Computed values

| Compound | System | Functional | Remark | Ca segregation energy from the middle of the slab, negative values favourable [eV per Ca] |
|---|---|---|---|---|
| freestanding ZrO2 membrane with (001) faces and 6 cation layers, derived from the monoclinic P21/c polymorph | 2×1 cell, bare, doped with 1 Ca for Zr and 1 O vacancy per 54 Å² cell, dopants in the outermost cation layer | r2SCAN on r2SCAN+rVV10 geometries | the same calculation in r2SCAN+rVV10 missed its lab check; the doped film is only metastable with the dopants in the middle | -1.669 |